Calculations on Ba$_{2}$Y$_{2}$LiAg$_{3}$ in No. 107 (-0.5% uniaxial deformation along [001]) with DFT (r2SCAN) yield a mean transverse strain of 0.148 %.
With hybrid DFT (HSE06), we obtain for ZrNb$_{2}$Al in No. 123 a bulk modulus of 128 GPa.
With DFT (r2SCAN), we obtain for NaCrTiS$_{4}$ in No. 8 (at a pressure of 10 GPa) a volume of 17 Å³ per atom.
Calculations on Sr2AuNi2 in Immm with PET-OMat-S (machine-learned potential) yield a bulk modulus of 56 GPa.
Calculations on NaRhSe$_{2}$ in No. 164 with DFT-PBEsol yield an elastic Debye temperature of 277.7 K.
With DFT (r2SCAN), we obtain for La$_{2}$Zr$_{2}$O$_{5}$Te$_{2}$ in No. 139 (at a pressure of 6 GPa) a calculated band gap of 1.1 eV.
With rVV10, we obtain for In$_{2}$Ga$_{2}$STe$_{3}$ in No. 156 a formation energy of -0.4 eV per atom.
Calculations on Mo$_{3}$S$_{4}$Se$_{2}$ in No. 156 with rVV10 yield a lowest optical phonon at the zone centre (negative if imaginary) of 21.19 cm⁻¹.